Computed values

| compound | symmetry | system | method | result |
|---|---|---|---|---|
| CoPt4Pd(110) surface | P4/mmm, no. 123 | 3.8 Å slab | PBEsol+DMFT | largest persistent d-electron local moment in the paramagnet 1.870 μB; largest equal-time local magnetic moment of any d shell 2.003 μB |
| CaNbB4(11-20) surface | P6/mmm, no. 191 | 4.6 Å slab | PBEsol+DMFT | largest persistent d-electron local moment in the paramagnet 0.098 μB; largest equal-time local magnetic moment of any d shell 1.692 μB; mass enhancement m*/m 1.039 |
| Ta2NbCo9(0001) surface | R-3m, no. 166 | 12.3 Å slab | PBEsol+DMFT | largest persistent d-electron local moment in the paramagnet 0.472 μB; largest equal-time local magnetic moment of any d shell 1.729 μB; mass enhancement m*/m 1.644 |
| Ti2Ru3Al(101) surface | P4/mmm, no. 123 | 8.6 Å slab | PBEsol+DMFT | largest persistent d-electron local moment in the paramagnet 0.104 μB; largest equal-time local magnetic moment of any d shell 1.572 μB; mass enhancement m*/m 1.137 |